Calculated properties

PbMnBr6 (P-31m) / r2SCAN+U+rVV10 shifted to the HSE06 gap / RI (long-wavelength limit): 2.67 / electronic contribution to the dielectric constant: 7.11 / RI at 589 nm: 1.69 / static electronic birefringence: 0.161 / birefringence (λ = 589 nm): 0.389 / direct-transition absorption onset at α = 1 × 10⁴ cm⁻¹: 0.90 eV